{"formula": "tetragonal RhBi4", "sg": "P4/nbm, tetragonal", "case": "(110)-oriented surface, 13.3 Å thin film", "xc": "HSE12s", "calculated energy band gap [eV]": 0.00, "observed": "bulk RhBi4 (hexagonal): band gap = 0 eV (a metal, no gap)"}
{"formula": "rhombohedral Sr2RhZn", "sg": "R3m, rhombohedral", "case": "neutral Zn-site vacancy (V_Zn), 28-atom supercell", "xc": "DFT-r2SCAN", "density of states N(E) averaged over approximately EF ± 0.4 eV [states/eV per atom]": 0.563}
{"formula": "cubic PdP3", "sg": "Im-3, cubic", "case": "As substituting for P (As_P), 1-in-24 replacement", "xc": "DFT-r2SCAN", "density of states N(E) averaged over approximately EF ± 0.4 eV [states/eV per atom]": 0.380}
{"formula": "rock-salt InP", "sg": "Fm-3m", "case": "Ag substituting for In, 3.7% Ag", "xc": "r2SCAN+SOC", "remark": "doubtful", "density of states N(E) averaged over approximately EF ± 0.4 eV [states/eV per atom]": 0.387}
{"formula": "hexagonal MoSi2C3", "sg": "P63mc, hexagonal", "xc": "optB88-vdW", "density of states N(E) averaged over approximately EF ± 0.4 eV [states/eV per atom]": 0.314}
{"formula": "Ba2HgAs2", "sg": "Cmc21", "xc": "DFT-PBEsol", "mean atomic volume [A^3/atom]": 31.4}
{"formula": "cubic Hf6Ga2N", "sg": "Fm-3m, cubic", "xc": "DFT-HSE06", "remark": "doubtful: it includes the strain energy of another functional's geometry", "formation energy from the elements [eV per atom]": -0.60}
{"formula": "orthorhombic NbPtAu", "sg": "Cmcm, orthorhombic", "case": "(001)-oriented surface, 9.2 Å thin film", "xc": "MS1", "vacuum work function [eV]": 4.85}